Compound & Space group & Method & Result \\
\hline
Mn3O2F4 & C2 & r2SCAN+U & formation enthalpy -2.54 eV per atom \\
triclinic C13H9IN2O6 & P-1, no. 2 & HSE06 & computed direct band gap 3.12 eV; computed electronic band gap Eg with SOC included 2.98 eV; computed min. direct gap (incl. SOC) 2.98 eV \\
triclinic Bi25GaO39 & P1, no. 1 & r²SCAN & 11 component of the elastic stiffness tensor in Voigt notation 80.3 GPa; 12 component of the elastic stiffness tensor in Voigt notation 27.6 GPa; 13 component of the elastic stiffness tensor in Voigt notation 39.7 GPa; 22 component of the elastic stiffness tensor in Voigt notation 84.5 GPa; 23 component of the elastic stiffness tensor in Voigt notation 26.2 GPa; 33 component of the elastic stiffness tensor in Voigt notation 92.0 GPa \\
C12H13Br2OP & Cc & r2SCAN+rVV10 & energy separation ΔE to the next valence band 0.00 eV \\
triclinic As2BaCaO7 & P-1, no. 2 & r²SCAN & 45 component of the elastic stiffness tensor in Voigt notation 1.7 GPa; 46 component of the elastic stiffness tensor in Voigt notation 3.6 GPa; 56 component of the elastic stiffness tensor in Voigt notation -8.5 GPa \\
AlW4S8 & F-43m & r²SCAN & computed width of the forbidden gap in the insulating spin sub-band 1.66 eV \\
tetragonal LaOPPt & P4/nmm, no. 129 & r²SCAN & 3p-projected electron count per P site in the occupied bands 3.5; EF-referenced center of mass of the occupied P 3p partial DOS -4.66 eV; 2p-projected electron count per O site in the occupied bands 4.7; EF-referenced center of mass of the occupied O 2p partial DOS -4.17 eV \\
Ca2In3 & Fdd2 & r²SCAN & electric field gradient (EFG) Vzz at calcium nuclei -0.25 ×10²¹ V/m²; ηQ(Ca) 0.29; Ca quadrupolar coupling constant CQ (absolute value) 0.250 MHz; highest Ca NQR frequency 0.053 MHz \\
cubic Ba2O6RhSb & Fm-3m, no. 225 & r²SCAN & 11 component of the elastic stiffness tensor in Voigt notation 312 GPa; 12 component of the elastic stiffness tensor in Voigt notation 81.6 GPa; 44 component of the elastic stiffness tensor in Voigt notation 87.8 GPa \\
tetragonal Ir4YZn8 & I4/mmm, no. 139 & r²SCAN & 11 component of the elastic stiffness tensor in Voigt notation 269 GPa; 12 component of the elastic stiffness tensor in Voigt notation 51.7 GPa; 13 component of the elastic stiffness tensor in Voigt notation 96.0 GPa; 33 component of the elastic stiffness tensor in Voigt notation 292 GPa; 44 component of the elastic stiffness tensor in Voigt notation 74.1 GPa; 66 component of the elastic stiffness tensor in Voigt notation 23.8 GPa \\
monoclinic C9H6FNO2 & P2_1/c, no. 14 & r2SCAN+rVV10 & hole mass along the a-axis 0.85 m_e \\
monoclinic Ag3O8PtRh3 & C2/m, no. 12 & r2SCAN shifted to the HSE06 gap & zero-frequency electronic refractive index 2.62; ε_inf 6.87; refractive index at 589 nm 2.94; optical anisotropy Δn in the long-wavelength limit 0.173; birefringence at a wavelength of 589 nm 0.186; energy at which direct absorption first reaches 1 per micrometre 2.28 eV \\
rhombohedral CaMg9Sr2 & R-3m, no. 166 & r²SCAN & 11 component of the elastic stiffness tensor in Voigt notation 52.6 GPa; 12 component of the elastic stiffness tensor in Voigt notation 19.7 GPa; 13 component of the elastic stiffness tensor in Voigt notation 15.9 GPa; 33 component of the elastic stiffness tensor in Voigt notation 61.3 GPa; 44 component of the elastic stiffness tensor in Voigt notation 17.8 GPa; 14 component of the elastic stiffness tensor in Voigt notation 1.7 GPa \\
CrSnTe3 & P21/m & r2SCAN+rVV10 & cell volume per atom 29.0 A^3/atom \\
monoclinic strontium pyroborate (Sr2B2O5) & P2_1/c, no. 14 & r²SCAN & 11 component of the elastic stiffness tensor in Voigt notation 107 GPa; 12 component of the elastic stiffness tensor in Voigt notation 66.6 GPa; 13 component of the elastic stiffness tensor in Voigt notation 62.5 GPa; 22 component of the elastic stiffness tensor in Voigt notation 165 GPa; 23 component of the elastic stiffness tensor in Voigt notation 41.0 GPa; 33 component of the elastic stiffness tensor in Voigt notation 130 GPa \\
tetragonal AsBaCu & I4_1md, no. 109 & r2SCAN+rVV10 & 4p-projected electron count per As site in the occupied bands 4.7; occupied As 4p band center relative to the valence band maximum -2.19 eV \\
6H-Ba3O9Sb2Zn & - & r²SCAN & modulus of rigidity (G) 46.3 GPa; Young's modulus E 123 GPa; Poisson ratio 0.32; density ρ 6.65 g/cm³; hydrostatic bulk modulus 115 GPa; AU 0.84 \\
tetragonal Co2NiZn & P4mm, no. 99 & r²SCAN & product of resistivity and electron mean free path along the least favourable axis 28.6 ×10⁻¹⁶ Ω m² \\
monoclinic As3BiSb2Y6 & C2/m, no. 12 & r2SCAN+rVV10 & electric field gradient (EFG) Vzz at bismuth nuclei -2.52 ×10²¹ V/m²; ηQ(Bi) 0.33; Bi quadrupolar coupling constant CQ (absolute value) 25.8 MHz; highest Bi NQR frequency 4.26 MHz \\
rhombohedral AcCsSe2 & R-3m, no. 166 & r2SCAN + spin-orbit coupling & r²SCAN energy gap with spin-orbit interaction 2.60 eV \\
orthorhombic KVO2(SO4)·H2O & P2_12_12_1, no. 19 & r²SCAN & distance to the convex hull 1 meV atom⁻¹; E_coh per atom 4.58 eV per atom; density ρ 2.73 g/cm³ \\
NaSrTmCl6 & P-31c & r2SCAN+rVV10 & cell volume per atom 27.9 A^3/atom \\
monoclinic PdSbTe & P2_1/c, no. 14 & r2SCAN+rVV10 & electric field gradient (EFG) Vzz at palladium nuclei 2.23 ×10²¹ V/m²; ηQ(Pd) 0.82; Pd quadrupolar coupling constant CQ (absolute value) 35.6 MHz; highest Pd NQR frequency 9.70 MHz; electric field gradient (EFG) Vzz at antimony nuclei 21.6 ×10²¹ V/m²; ηQ(Sb) 0.26 \\
cubic Cu2InSm & Fm-3m, no. 225 & r²SCAN & ħω_p 4.73 eV; rms band velocity at the Fermi level 7.06 ×10⁵ m/s; resistivity–mean free path product (ρλ) 16.1 ×10⁻¹⁶ Ω m² \\